Calculated properties

BaSr2S3 [Immm, no. 71]
functional: SevenNet-l3i5 (machine-learned potential)
volume per atom: 32 Å³ per atom

Nb2CrMn [Fm-3m]
functional: r²SCAN
volume per atom: 14 Å³ per atom

PbSn4SeTe4 [I4mm], +2% biaxial strain in the (100) plane
functional: r2SCANh
volume per atom: 33 Å³ per atom

B2NP [P-4m2, no. 115]
functional: GFN1-xTB (tight binding)
volume per atom: 9 Å³ per atom